Simulation summary

Compound; Symmetry; Case; Functional; Remark; Result; experiment
Pd₄BaB; Pnma, No. 62; (001)-oriented surface, 17.9 Å slab; r2SCAN; -; "average nearest-neighbor distance ⟨dNN⟩ 2.298 angstrom; z_max − z_min of the slab's atomic positions 17.36 angstrom; min. internuclear distance 2.065 angstrom"; -
Bi₂TbLi₃; P3̄m1, No. 164; -; PBEsol; -; formation energy per atom -0.7 eV atom⁻¹; -
InSc₂Se; R3̄m, No. 166; Ge at the In position (Ge_In), 1/7 substitution; HSE06; -; energy of substitution -0.6 eV; -
TiNbSi2As2; P4mm; -; HSE06; -; DOS within ~0.4 eV of EF 0.245 states/eV per atom; -
Ti3AlC; R-3m; Br substituting for C, 1 in 7; r2SCAN; -; DOS within ~0.4 eV of EF 0.795 states/eV per atom; -
Al₂CuRu; Fm3̄m, No. 225; (110)-oriented surface, 10.5 Å slab; LDA; doubtful: it includes the strain energy of another functional's geometry; surface energy 1.7 J m⁻²; -
Pb₃SSeTe; C2/m, No. 12; -; PBEsol; -; formation energy per atom -0.5 eV atom⁻¹; -
GaPt₃Ba₂; Pmm2, No. 25; Ge at the Ga position (Ge_Ga), 1/4 substitution; r²SCAN+SOC; -; DOS within ~0.4 eV of EF 0.485 states/eV per atom; -
BiIn₂O₅; C2/c, No. 15; (100)-oriented surface, 10.3 Å slab; HSE06; doubtful: the cells may differ in a second way, such as a distortion that only some of them made, so their differences needn't come from the stated change; calculated energy gap 0.0 eV; -
GeSe2; I-42d; Pd substituting for Ge, 1 in 16; r²SCAN+rVV10; -; "calculated maximum bandgap in the neighbourhood of the Fermi energy 0.796 eV; calculated energy of the lowest unoccupied state relative to the highest occupied state 0.390 eV"; undoped GeSe2 (amorphous, glass): optical gap 2.24 eV (approximate)
SrTeO4; I41/a; neutral H interstitial, 24-atom cell, from the pure elements; PET-OMat-S (machine-learned potential); -; formation energy -0.1 eV; -
Mn₈Ta₃Ti; P3m1, No. 156; neutral missing Mn atom (v_Mn) (site 1 of 4), supercell size: 36 atoms; PBEsol; -; "DOS within ~0.4 eV of EF 1.329 states/eV per atom; maximum site-projected spin moment 0.000 μB"; -
GaNi₄Pt₄; -; (100) slab, ~8 Å thick, indexed on the ordered crystal's axes, outermost Ni replaced by Fe; LDA; -; net spin moment 0.8 Bohr magnetons per atom; -
AgAu₂PdCa₄; R3̄m, No. 166; (112̄0)-oriented surface, 7.6 Å slab; r2SCAN; -; surface energy 0.7 J m⁻²; -
La3Fe2Cu2Si4; Immm; neutral Fe vacancy, 33-atom cell; HSEsol; -; DOS within ~0.4 eV of EF 0.506 states/eV per atom; -
HgSe; Pnma; neutral Se-on-Hg antisite, 32-atom cell, Hg-rich; PET-OMat-S+D3(BJ) (machine-learned potential); -; formation energy 1.1 eV; -
ordered Ba₀.₅Sr₀.₅Co₂P₄; P4/mmm, No. 123; -; MACE-MPA-0 (machine-learned potential); -; atomic volume 17 A^3/atom; -
Hg2PCl2; C2/m; Ag substituting for Hg (next to 1 Cl and 1 P), 1 in 12; LMBJ; -; "net μ_spin per cell 1 μB; maximum site-projected spin moment 0.318 μB"; -
GaZr₂C; R3̄m, No. 166; Cd at the Ga position (Cd_Ga), 25% Cd doping; MN15-L; -; DOS within ~0.4 eV of EF 0.415 states/eV per atom; -
Al₃Cu₃Pt₄; P3m1, No. 156; (112̄0)-oriented surface, 8.3 Å slab; HSEsol; -; DOS within ~0.2 eV of EF 0.246 states/eV per atom; -
Zn₄Ni₅Cr; P4/mmm, No. 123; (110)-oriented surface, 5.5 Å slab; HSE06; -; calculated energy gap 0.0 eV; -
Sn₆AuPd₃; R3̄m, No. 166; -; rev-vdW-DF2; -; calculated energy gap 0.0 eV; -
TaLa₂NaO₆; R3, No. 146; neutral missing La atom (v_La) (site 1 of 2), supercell size: 30 atoms; r2SCAN; doubtful: the cell, or its vacuum, may be too small for this result; "mean outward displacement of first-shell atoms from the defect site 0.222 angstrom; maximum atomic displacement in the host lattice 0.399 angstrom"; -
In₂Ag₃La; P6₃/mmc, No. 194; neutral missing La atom (v_La), supercell size: 36 atoms; r2SCAN; -; "mean outward displacement of first-shell atoms from the defect site -0.106 angstrom; maximum atomic displacement in the host lattice 0.262 angstrom"; -
RuPt; P4/nmm; (110) surface, 5.7 Å film; r2SCAN; -; surface energy 2.7 J m⁻²; -
ZnCuPtTa; F4̄3m, No. 216; (110)-oriented surface, 13.0 Å slab; r²SCAN+D3(BJ)-ATM+SOC; doubtful: it includes the strain energy of another functional's geometry; surface energy 2.3 J m⁻²; -
TaRh; Pmma; -; r2SCAN; -; atomic volume 16 A^3/atom; -
InLa₃O₆; Cmc2₁, No. 36; As at the O position (As_O) (site 4 of 4), 1/24 substitution; r²SCAN+D3(BJ)-ATM; doubtful; calculated maximum bandgap in the neighbourhood of the Fermi energy 1.104 eV; -
YFe4Sn6; I-42m; (001) surface, 9.4 Å film; BEEF-vdW; doubtful: it includes the strain energy of another functional's geometry; surface energy 0.8 J m⁻²; -
wurtzite-stannite Cu2ZnGeS4; Pmn21; Cl substituting for S (site 1 of 3), 1 in 16; PBEsol; -; energy of substitution 0.7 eV; -
WO₃ (tungsten trioxide); Pm3̄m, No. 221; Sn at the W position (Sn_W), 1/8 substitution; r2SCAN; doubtful: the moment doesn't fit the electron count, so bands are partly filled on this k-mesh; "net μ_spin per cell 1.256 μB; maximum site-projected spin moment 0.069 μB"; -
Fe₂Si (diiron silicide); P3̄m1, No. 164; (112̄0)-oriented surface, 5.8 Å slab; PBEsol+DMFT; -; "maximum long-time d-shell magnetic moment in the paramagnetic phase 2.214 μB; largest instantaneous d-shell moment m_inst 2.542 μB"; -